Computed values

monoclinic HfO2 (P21/c), Y on Hf's site next to interstitial Cu, charge -1, spin 1/2, about C1 symmetry, nucleus: O with 4 Hf at 2.10 to 2.32 Å and 1 Cu at 2.19 Å, 2.19 Å from the atom with the most spin | HSE06 (remark: this charge is never the stable one) | isotropic ¹⁷O HFCC -52.8 MHz | electron–nuclear dipolar coupling constant T for ¹⁷O (A∥ = A<sub>iso</sub> + 2T) -10.5 MHz | ¹⁷O C<sub>Q</sub> 1.35 MHz | asymmetry parameter of the electric-field-gradient (EFG) tensor 0.42 | Voronoi spin population of the atom 0.074 electrons | s contribution to the site's PAW-sphere spin magnetisation 0.006 electrons
sapphire (aluminum oxide), Mg dopant on an Al site paired with a Ga dopant on an Al site (MgAl–GaAl), charge +2, spin 3/2, about C1 symmetry, nucleus: O with 3 Al at 1.90 to 1.99 Å, 2.69 Å from the atom with the most spin, the lower in isotropic coupling's size of 2 such | PBEsol on HSE06 geometries | isotropic ¹⁷O HFCC -9.40 MHz | electron–nuclear dipolar coupling constant T for ¹⁷O (A∥ = A<sub>iso</sub> + 2T) -29.6 MHz | ¹⁷O C<sub>Q</sub> -8.13 MHz | Voronoi spin population of the atom 0.623 electrons